Simulation summary

HSE06 on r2SCAN geometries gives an O atom (bonded to 2 In, 1 Ga and 1 Zn; 3.64 Å from the defect) at interstitial H (charge -1; as a hydroxyl; nearest metals Zn at 2.4 Å, Ga at 2.4 Å, Ga at 2.5 Å, Ga at 2.6 Å and In at 2.7 Å) in amorphous InGaZnO₄ with a low mass density of 5.53 g cm⁻³ (remark: such values missed their lab check; a learned potential made the glass; metals trap two of the electrons, and in HSE06 such forms are almost never as stable as charge +1; includes a lasting rearrangement of the glass) a C_Q(¹⁷O) of 2.86 MHz.